First-principles data

compound, system, functional, remark, nearest-neighbor Si-N distance from the antisite atom [angstrom], QTAIM charge of the Si antisite atom [e], Hirshfeld spin moment of the Si antisite atom [μ_B], Voronoi volume of the Si antisite [Å3]
Si substituting for Ti at the metastable form of the coincidence interface of C54 TiSi2(001) with N-terminated TiN(111), "most stable site, one antisite atom per 1.38 nm², matched at 7:19 surface cells, rotated by 4.2°, TiN strained by -3.1% and -3.6%, with a the shortest axis and c the longest", r2SCAN meta-GGA, "an idealized interface, with no sites tried inside the TiN; the clean interface may be only metastable", 1.83, 1.83, 0.00, 11.4